r²SCAN+U run on SmMn(SeO3)2Cl [P-1] (remark: 4f levels left out) finished: energy above hull = 0.0 meV/atom, density = 4.71 g/cm³, net moment without 4f moments = 5 μB per formula unit